| formula | case | method | remark | forward barrier height [eV] |
|---|---|---|---|---|
| V_O near the interface of orthorhombic Hf0.5Zr0.5O2 with its (100) face on amorphous Al2O3 | 5.9 Å into the orthorhombic Hf0.5Zr0.5O2 from interface 1, total charge +1, reaction: H in the O vacancy → the vacancy + H on a nearby anion | r2SCAN meta-GGA | one path at one site in one model; not checked against measurements | 2.93 |